Calculated properties

r2SCAN + spin-orbit coupling + Boltzmann transport with a constant relaxation time predicts that cubic Laves phase NbBe₂ (DFT-r2SCAN optimised crystal structure) (remark: the same calculation in r2SCAN missed its lab check on Hall coefficients for a constant mean free path) has an ordinary low-field Hall coefficient RH at 295 K (negative for electrons) of 2.52 ×10⁻¹⁰ m³/C.

PBEsol + Boltzmann transport with a constant relaxation time gives KC8 (space group Fddd) (r2SCAN structure, axes a < b < c) (remark: the same calculation in r2SCAN missed its lab check on Hall coefficients for a constant mean free path; a component's sign depends on the scattering that is assumed; so anisotropic that a polycrystal's value can lie far from the mean) an ordinary low-field Hall coefficient RH for B ∥ a at 295 K (negative for electrons) of -6.04 ×10⁻¹⁰ m³/C, an ordinary RH (B ∥ b, B → 0, 295 K) of 1.67 ×10⁻¹⁰ m³/C, a low-field ordinary Hall coefficient RH at 295 K for B ∥ c of 2.03 ×10⁻¹⁰ m³/C and a direction-averaged initial slope dρ_H/dB of the ordinary Hall resistivity at 295 K (negative if electron-like) of -0.782 ×10⁻¹⁰ m³/C.

HSE06 + Boltzmann transport with a constant mean free path predicts that ZrNiH (space group Cmcm) (r2SCAN structure, axes a < c < b) (remark: the same calculation in r2SCAN missed its lab check; so anisotropic that a polycrystal's value can lie far from the mean) has an ordinary low-field Hall coefficient RH for B ∥ a at 295 K (negative for electrons) of 0.111 ×10⁻¹⁰ m³/C, an ordinary RH (B ∥ b, B → 0, 295 K) of 0.381 ×10⁻¹⁰ m³/C, a low-field ordinary Hall coefficient RH at 295 K for B ∥ c of 1.67 ×10⁻¹⁰ m³/C and a direction-averaged initial slope dρ_H/dB of the ordinary Hall resistivity at 295 K (negative if electron-like) of 0.719 ×10⁻¹⁰ m³/C.

HSE06 + Boltzmann transport with a constant relaxation time gives Pt1 Sb2 Zr6 (space group P6̄2m) (DFT-r2SCAN optimised crystal structure) (remark: the same calculation in r2SCAN missed its lab check on Hall coefficients for a constant mean free path; so anisotropic that a polycrystal's value can lie far from the mean) an ordinary low-field Hall coefficient RH for B ∥ a at 295 K (negative for electrons) of -0.719 ×10⁻¹⁰ m³/C, a low-field ordinary Hall coefficient RH at 295 K for B ∥ c of 27.8 ×10⁻¹⁰ m³/C and a direction-averaged initial slope dρ_H/dB of the ordinary Hall resistivity at 295 K (negative if electron-like) of 8.78 ×10⁻¹⁰ m³/C.

r2SCAN + Boltzmann transport with electron-phonon scattering gives MnP-type nickel monosilicide (space group Pnma) (c > a > b) (remark: this method missed its lab check on Hall coefficients for a constant mean free path) an ordinary low-field Hall coefficient RH for B ∥ a at 295 K (negative for electrons) of 0.252 ×10⁻¹⁰ m³/C, an ordinary RH (B ∥ b, B → 0, 295 K) of -3.34 ×10⁻¹⁰ m³/C, a low-field ordinary Hall coefficient RH at 295 K for B ∥ c of 0.271 ×10⁻¹⁰ m³/C, a direction-averaged initial slope dρ_H/dB of the ordinary Hall resistivity at 295 K (negative if electron-like) of -0.938 ×10⁻¹⁰ m³/C and a phonon-limited μH at 295 K (from directional averages) of 10 cm²/(V s).

PBEsol + Boltzmann transport with a constant relaxation time gives La3 Pd4 Zn4 (space group Immm) (relaxed using the r2SCAN functional, a the shortest axis and c the longest) (remark: the same calculation in r2SCAN missed its lab check on Hall coefficients for a constant mean free path) an ordinary low-field Hall coefficient RH for B ∥ a at 295 K (negative for electrons) of -2.12 ×10⁻¹⁰ m³/C, an ordinary RH (B ∥ b, B → 0, 295 K) of -0.106 ×10⁻¹⁰ m³/C, a low-field ordinary Hall coefficient RH at 295 K for B ∥ c of -0.899 ×10⁻¹⁰ m³/C and a direction-averaged initial slope dρ_H/dB of the ordinary Hall resistivity at 295 K (negative if electron-like) of -1.04 ×10⁻¹⁰ m³/C.

LAK + Boltzmann transport with a constant mean free path gives Hf1 Os1 P1 (space group P6̄2m) (DFT-r2SCAN optimised crystal structure) (remark: the same calculation in r2SCAN missed its lab check; a component's sign depends on the scattering that is assumed; so anisotropic that a polycrystal's value can lie far from the mean) an ordinary low-field Hall coefficient RH for B ∥ a at 295 K (negative for electrons) of 0.970 ×10⁻¹⁰ m³/C, a low-field ordinary Hall coefficient RH at 295 K for B ∥ c of 16.2 ×10⁻¹⁰ m³/C and a direction-averaged initial slope dρ_H/dB of the ordinary Hall resistivity at 295 K (negative if electron-like) of 6.05 ×10⁻¹⁰ m³/C.

r2SCAN + Boltzmann transport with a constant mean free path predicts that full-Heusler Ni₂ZrSn (DFT-r2SCAN optimised crystal structure) (remark: this method missed its lab check) has an ordinary low-field Hall coefficient RH at 295 K (negative for electrons) of 3.27 ×10⁻¹⁰ m³/C.

LAK + Boltzmann transport with a constant relaxation time gives In1 Pd2 Y2 (space group P4/mbm) (DFT-r2SCAN optimised crystal structure) (remark: the same calculation in r2SCAN missed its lab check on Hall coefficients for a constant mean free path; a component's sign depends on the scattering that is assumed) an ordinary low-field Hall coefficient RH for B ∥ a at 295 K (negative for electrons) of -0.105 ×10⁻¹⁰ m³/C, a low-field ordinary Hall coefficient RH at 295 K for B ∥ c of -8.32 ×10⁻¹⁰ m³/C and a direction-averaged initial slope dρ_H/dB of the ordinary Hall resistivity at 295 K (negative if electron-like) of -2.84 ×10⁻¹⁰ m³/C.

r2SCAN + Boltzmann transport with a constant relaxation time predicts that La3Pd5Si (space group Imma) (r2SCAN structure, axes a < c < b) (remark: this method missed its lab check on Hall coefficients for a constant mean free path) has an ordinary low-field Hall coefficient RH for B ∥ a at 295 K (negative for electrons) of -14.5 ×10⁻¹⁰ m³/C, an ordinary RH (B ∥ b, B → 0, 295 K) of -6.33 ×10⁻¹⁰ m³/C, a low-field ordinary Hall coefficient RH at 295 K for B ∥ c of -9.15 ×10⁻¹⁰ m³/C and a direction-averaged initial slope dρ_H/dB of the ordinary Hall resistivity at 295 K (negative if electron-like) of -9.99 ×10⁻¹⁰ m³/C.

PBEsol + Boltzmann transport with a constant relaxation time gives LaPd2In (space group P63/mmc) (r2SCAN structure) (remark: the same calculation in r2SCAN missed its lab check on Hall coefficients for a constant mean free path) an ordinary low-field Hall coefficient RH for B ∥ a at 295 K (negative for electrons) of -1.32 ×10⁻¹⁰ m³/C, a low-field ordinary Hall coefficient RH at 295 K for B ∥ c of -1.25 ×10⁻¹⁰ m³/C and a direction-averaged initial slope dρ_H/dB of the ordinary Hall resistivity at 295 K (negative if electron-like) of -1.29 ×10⁻¹⁰ m³/C.

PBEsol + Boltzmann transport with a constant relaxation time predicts that Lu2 Zn17 (space group R3̄m) (DFT-r2SCAN optimised crystal structure) (remark: the same calculation in r2SCAN missed its lab check on Hall coefficients for a constant mean free path; the mean Hall coefficient's sign depends on the scattering that is assumed) has an ordinary low-field Hall coefficient RH for B ∥ a at 295 K (negative for electrons) of -0.760 ×10⁻¹⁰ m³/C, a low-field ordinary Hall coefficient RH at 295 K for B ∥ c of 1.51 ×10⁻¹⁰ m³/C and a direction-averaged initial slope dρ_H/dB of the ordinary Hall resistivity at 295 K (negative if electron-like) of -0.003 ×10⁻¹⁰ m³/C.

LAK + Boltzmann transport with a constant mean free path predicts that Cd1 Pd5 Se1 (space group P4/mmm) (DFT-r2SCAN optimised crystal structure) (remark: the same calculation in r2SCAN missed its lab check; a component's sign depends on the scattering that is assumed) has an ordinary low-field Hall coefficient RH for B ∥ a at 295 K (negative for electrons) of 4.55 ×10⁻¹⁰ m³/C, a low-field ordinary Hall coefficient RH at 295 K for B ∥ c of -3.48 ×10⁻¹⁰ m³/C and a direction-averaged initial slope dρ_H/dB of the ordinary Hall resistivity at 295 K (negative if electron-like) of 1.88 ×10⁻¹⁰ m³/C.

HSE06 + Boltzmann transport with a constant relaxation time predicts that Ag1 Cd1 (space group Pm3̄m) (DFT-r2SCAN optimised crystal structure) (remark: the same calculation in r2SCAN missed its lab check on Hall coefficients for a constant mean free path; the lattice has imaginary phonons at 295 K in one or more functionals; the mean Hall coefficient's sign depends on the scattering that is assumed) has an ordinary low-field Hall coefficient RH at 295 K (negative for electrons) of -0.045 ×10⁻¹⁰ m³/C.

PBEsol + Boltzmann transport with a constant mean free path predicts that Ir3 Lu2 Si5 (space group Ibam) (r2SCAN-relaxed structure, c < a < b) (remark: the same calculation in r2SCAN missed its lab check) has an ordinary low-field Hall coefficient RH for B ∥ a at 295 K (negative for electrons) of 8.73 ×10⁻¹⁰ m³/C, an ordinary RH (B ∥ b, B → 0, 295 K) of -0.447 ×10⁻¹⁰ m³/C, a low-field ordinary Hall coefficient RH at 295 K for B ∥ c of 3.91 ×10⁻¹⁰ m³/C and a direction-averaged initial slope dρ_H/dB of the ordinary Hall resistivity at 295 K (negative if electron-like) of 4.06 ×10⁻¹⁰ m³/C.

PBEsol + Boltzmann transport with a constant mean free path gives PdGa5 (space group I4/mcm) (r2SCAN structure) (remark: the same calculation in r2SCAN missed its lab check; so anisotropic that a polycrystal's value can lie far from the mean) an ordinary low-field Hall coefficient RH for B ∥ a at 295 K (negative for electrons) of 1.79 ×10⁻¹⁰ m³/C, a low-field ordinary Hall coefficient RH at 295 K for B ∥ c of 1.18 ×10⁻¹⁰ m³/C and a direction-averaged initial slope dρ_H/dB of the ordinary Hall resistivity at 295 K (negative if electron-like) of 1.58 ×10⁻¹⁰ m³/C.

r2SCAN + Boltzmann transport with a constant mean free path gives Pd1 Si1 Ti1 (space group Pnma) (at the r2SCAN equilibrium geometry, lattice constants ordered b < a < c) (remark: this method missed its lab check; a component's sign depends on the scattering that is assumed) an ordinary low-field Hall coefficient RH for B ∥ a at 295 K (negative for electrons) of 11.2 ×10⁻¹⁰ m³/C, an ordinary RH (B ∥ b, B → 0, 295 K) of 96.4 ×10⁻¹⁰ m³/C, a low-field ordinary Hall coefficient RH at 295 K for B ∥ c of 39.7 ×10⁻¹⁰ m³/C and a direction-averaged initial slope dρ_H/dB of the ordinary Hall resistivity at 295 K (negative if electron-like) of 49.1 ×10⁻¹⁰ m³/C.

r2SCAN + Boltzmann transport with electron-phonon scattering gives Ga4 Ti2 Zr1 (space group I4/mmm) (remark: this method missed its lab check on Hall coefficients for a constant mean free path; so anisotropic that a polycrystal's value can lie far from the mean) an ordinary low-field Hall coefficient RH for B ∥ a at 295 K (negative for electrons) of 3.38 ×10⁻¹⁰ m³/C, a low-field ordinary Hall coefficient RH at 295 K for B ∥ c of 5.75 ×10⁻¹⁰ m³/C, a direction-averaged initial slope dρ_H/dB of the ordinary Hall resistivity at 295 K (negative if electron-like) of 4.17 ×10⁻¹⁰ m³/C and a phonon-limited μH at 295 K (from directional averages) of 12 cm²/(V s).

PBEsol + Boltzmann transport with a constant relaxation time gives β-strontium disilicide (space group I4₁/amd) (DFT-r2SCAN optimised crystal structure) (remark: the same calculation in r2SCAN missed its lab check on Hall coefficients for a constant mean free path; a component's sign depends on the scattering that is assumed) an ordinary low-field Hall coefficient RH for B ∥ a at 295 K (negative for electrons) of 2.95 ×10⁻¹⁰ m³/C, a low-field ordinary Hall coefficient RH at 295 K for B ∥ c of 0.517 ×10⁻¹⁰ m³/C and a direction-averaged initial slope dρ_H/dB of the ordinary Hall resistivity at 295 K (negative if electron-like) of 2.14 ×10⁻¹⁰ m³/C.

r2SCAN + Boltzmann transport with a constant mean free path predicts that Pd1 Sn1 Y1 (space group Pnma) (at the r2SCAN equilibrium geometry, lattice constants ordered b < a < c) (remark: this method missed its lab check; a component's sign depends on the scattering that is assumed) has an ordinary low-field Hall coefficient RH for B ∥ a at 295 K (negative for electrons) of 5.71 ×10⁻¹⁰ m³/C, an ordinary RH (B ∥ b, B → 0, 295 K) of -0.444 ×10⁻¹⁰ m³/C, a low-field ordinary Hall coefficient RH at 295 K for B ∥ c of 3.05 ×10⁻¹⁰ m³/C and a direction-averaged initial slope dρ_H/dB of the ordinary Hall resistivity at 295 K (negative if electron-like) of 2.77 ×10⁻¹⁰ m³/C.

LAK + Boltzmann transport with a constant mean free path predicts that B1 Pt2 Y1 (space group P6₂22) (DFT-r2SCAN optimised crystal structure) (remark: the same calculation in r2SCAN missed its lab check; the mean Hall coefficient's sign depends on the scattering that is assumed) has an ordinary low-field Hall coefficient RH for B ∥ a at 295 K (negative for electrons) of 8.96 ×10⁻¹⁰ m³/C, a low-field ordinary Hall coefficient RH at 295 K for B ∥ c of -6.43 ×10⁻¹⁰ m³/C and a direction-averaged initial slope dρ_H/dB of the ordinary Hall resistivity at 295 K (negative if electron-like) of 3.83 ×10⁻¹⁰ m³/C.

PBEsol + Boltzmann transport with a constant mean free path predicts that Ba3 Bi4 Li4 (space group Immm) (relaxed using the r2SCAN functional, a the shortest axis and c the longest) (remark: the same calculation in r2SCAN missed its lab check; without dispersion, so weakly bound layers or chains may lie too far apart; so anisotropic that a polycrystal's value can lie far from the mean) has an ordinary low-field Hall coefficient RH for B ∥ a at 295 K (negative for electrons) of 11.8 ×10⁻¹⁰ m³/C, an ordinary RH (B ∥ b, B → 0, 295 K) of 116 ×10⁻¹⁰ m³/C, a low-field ordinary Hall coefficient RH at 295 K for B ∥ c of 20.3 ×10⁻¹⁰ m³/C and a direction-averaged initial slope dρ_H/dB of the ordinary Hall resistivity at 295 K (negative if electron-like) of 49.4 ×10⁻¹⁰ m³/C.

r2SCAN + spin-orbit coupling + Boltzmann transport with a constant mean free path gives Cu1 Lu1 Sn1 (space group P6₃mc) (DFT-r2SCAN optimised crystal structure) (remark: the same calculation in r2SCAN missed its lab check; the mean Hall coefficient's sign depends on the scattering that is assumed; so anisotropic that a polycrystal's value can lie far from the mean) an ordinary low-field Hall coefficient RH for B ∥ a at 295 K (negative for electrons) of -18.1 ×10⁻¹⁰ m³/C, a low-field ordinary Hall coefficient RH at 295 K for B ∥ c of -0.070 ×10⁻¹⁰ m³/C and a direction-averaged initial slope dρ_H/dB of the ordinary Hall resistivity at 295 K (negative if electron-like) of -12.1 ×10⁻¹⁰ m³/C.

HSE06 + Boltzmann transport with a constant mean free path gives C14 Laves phase KAu₂ (space group P6₃/mmc) (DFT-r2SCAN optimised crystal structure) (remark: the same calculation in r2SCAN missed its lab check) an ordinary low-field Hall coefficient RH for B ∥ a at 295 K (negative for electrons) of -0.693 ×10⁻¹⁰ m³/C, a low-field ordinary Hall coefficient RH at 295 K for B ∥ c of -5.20 ×10⁻¹⁰ m³/C and a direction-averaged initial slope dρ_H/dB of the ordinary Hall resistivity at 295 K (negative if electron-like) of -2.19 ×10⁻¹⁰ m³/C.

r2SCAN + spin-orbit coupling + Boltzmann transport with a constant mean free path gives La1 P2 Ru2 (space group I4/mmm) (DFT-r2SCAN optimised crystal structure) (remark: the same calculation in r2SCAN missed its lab check) an ordinary low-field Hall coefficient RH for B ∥ a at 295 K (negative for electrons) of 1.24 ×10⁻¹⁰ m³/C, a low-field ordinary Hall coefficient RH at 295 K for B ∥ c of -3.48 ×10⁻¹⁰ m³/C and a direction-averaged initial slope dρ_H/dB of the ordinary Hall resistivity at 295 K (negative if electron-like) of -0.332 ×10⁻¹⁰ m³/C.

LAK + Boltzmann transport with a constant mean free path predicts that Al1 Na1 Si1 (space group P4/nmm) (DFT-r2SCAN optimised crystal structure) (remark: the same calculation in r2SCAN missed its lab check; a component's sign depends on the scattering that is assumed; so anisotropic that a polycrystal's value can lie far from the mean) has an ordinary low-field Hall coefficient RH for B ∥ a at 295 K (negative for electrons) of 339 ×10⁻¹⁰ m³/C, a low-field ordinary Hall coefficient RH at 295 K for B ∥ c of -12.6 ×10⁻¹⁰ m³/C and a direction-averaged initial slope dρ_H/dB of the ordinary Hall resistivity at 295 K (negative if electron-like) of 222 ×10⁻¹⁰ m³/C.

LAK + Boltzmann transport with a constant mean free path gives P1 Sn1 Sr1 (space group P4/nmm) (DFT-r2SCAN optimised crystal structure) (remark: the same calculation in r2SCAN missed its lab check; without dispersion, so weakly bound layers or chains may lie too far apart; so anisotropic that a polycrystal's value can lie far from the mean) an ordinary low-field Hall coefficient RH for B ∥ a at 295 K (negative for electrons) of 0.569 ×10⁻¹⁰ m³/C, a low-field ordinary Hall coefficient RH at 295 K for B ∥ c of -3.24 ×10⁻¹⁰ m³/C and a direction-averaged initial slope dρ_H/dB of the ordinary Hall resistivity at 295 K (negative if electron-like) of -0.702 ×10⁻¹⁰ m³/C.

PBEsol + Boltzmann transport with a constant relaxation time predicts that Ge1 Li1 (space group I4₁/amd) (DFT-r2SCAN optimised crystal structure) (remark: the same calculation in r2SCAN missed its lab check on Hall coefficients for a constant mean free path) has an ordinary low-field Hall coefficient RH for B ∥ a at 295 K (negative for electrons) of 7.95 ×10⁻¹⁰ m³/C, a low-field ordinary Hall coefficient RH at 295 K for B ∥ c of 3.09 ×10⁻¹⁰ m³/C and a direction-averaged initial slope dρ_H/dB of the ordinary Hall resistivity at 295 K (negative if electron-like) of 6.33 ×10⁻¹⁰ m³/C.

HSE06 + Boltzmann transport with a constant mean free path gives Cu1 La1 Mg4 (space group P6̄2m) (DFT-r2SCAN optimised crystal structure) (remark: the same calculation in r2SCAN missed its lab check; so anisotropic that a polycrystal's value can lie far from the mean) an ordinary low-field Hall coefficient RH for B ∥ a at 295 K (negative for electrons) of 1.55 ×10⁻¹⁰ m³/C, a low-field ordinary Hall coefficient RH at 295 K for B ∥ c of 9.10 ×10⁻¹⁰ m³/C and a direction-averaged initial slope dρ_H/dB of the ordinary Hall resistivity at 295 K (negative if electron-like) of 4.07 ×10⁻¹⁰ m³/C.

r2SCAN + spin-orbit coupling + Boltzmann transport with a constant relaxation time gives LuRhSn (space group P-62m) (r2SCAN structure) (remark: the same calculation in r2SCAN missed its lab check on Hall coefficients for a constant mean free path) an ordinary low-field Hall coefficient RH for B ∥ a at 295 K (negative for electrons) of 1.83 ×10⁻¹⁰ m³/C, a low-field ordinary Hall coefficient RH at 295 K for B ∥ c of 9.80 ×10⁻¹⁰ m³/C and a direction-averaged initial slope dρ_H/dB of the ordinary Hall resistivity at 295 K (negative if electron-like) of 4.49 ×10⁻¹⁰ m³/C.

r2SCAN + spin-orbit coupling + Boltzmann transport with a constant relaxation time predicts that LuZn12 (space group I4/mmm) (r2SCAN structure) (remark: the same calculation in r2SCAN missed its lab check on Hall coefficients for a constant mean free path; the mean Hall coefficient's sign depends on the scattering that is assumed) has an ordinary low-field Hall coefficient RH for B ∥ a at 295 K (negative for electrons) of -2.35 ×10⁻¹⁰ m³/C, a low-field ordinary Hall coefficient RH at 295 K for B ∥ c of 1.14 ×10⁻¹⁰ m³/C and a direction-averaged initial slope dρ_H/dB of the ordinary Hall resistivity at 295 K (negative if electron-like) of -1.19 ×10⁻¹⁰ m³/C.

r2SCAN + spin-orbit coupling + Boltzmann transport with a constant mean free path gives ZrNiAl-type ScRuSi (DFT-r2SCAN optimised crystal structure) (remark: the same calculation in r2SCAN missed its lab check; the mean Hall coefficient's sign depends on the scattering that is assumed; so anisotropic that a polycrystal's value can lie far from the mean) an ordinary low-field Hall coefficient RH for B ∥ a at 295 K (negative for electrons) of -1.45 ×10⁻¹⁰ m³/C, a low-field ordinary Hall coefficient RH at 295 K for B ∥ c of -23.2 ×10⁻¹⁰ m³/C and a direction-averaged initial slope dρ_H/dB of the ordinary Hall resistivity at 295 K (negative if electron-like) of -8.69 ×10⁻¹⁰ m³/C.